Q: What does HSE06 give for SrMgPF [P4/nmm]?
A: The average volume per atom is 20 Å3/atom.

Q: What does r2SCAN give for Zr3CN2 [I4/mmm]?
A: The average volume per atom is 12 Å3/atom.

Task: estimate the r2SCAN result for La3O [R-3c].
Answer: average volume per atom 28 Å3/atom

Q: What does r²SCAN+rVV10 give for RaHfS3 [I4/mcm]?
A: The average volume per atom is 25 Å3/atom.

Task: estimate the PBEsol result for Na2AlThHO4 [I4/mcm].
Answer: average volume per atom 12 Å3/atom

Q: What does r2SCAN give for Ti4O4N [I4/m]?
A: The average volume per atom is 10 Å3/atom.

Task: estimate the r2SCAN result for TiIr2 [Cmmm].
Answer: average volume per atom 15 Å3/atom

Q: What does r2SCAN give for Sr4NiFeGe2O12 [P4/mmm]?
A: The average volume per atom is 11 Å3/atom.